Calculated properties

Q: What does r²SCAN on r²SCAN+rVV10 geometries give for a surface Ni atom (bonded to H and 9 Ni, and to Si of the adsorbate; 0.1 Å above the adsorbate-free surface's top heavy atom; one of 3 alike) beside the adsorbed product of the step SiH4 → SiH3* + H* on adsorbate-free Ni (111) facet (coverage 1.20 × 10¹⁴ cm⁻²) (remark: the product may have lower forms)?
A: The initial-state Bader charge of Ni (no core hole) is -0.09 e, the final-state Bader charge of Ni, including the core-hole charge is 0.13 e, the ground-state spin moment on the nickel atom is 0.44 Bohr magnetons, the Ni local spin moment in the core-ionized state is -0.03 Bohr magnetons and the max–min spread in initial-state Ni 2p3/2 chemical shifts among like atoms is 0.16 eV.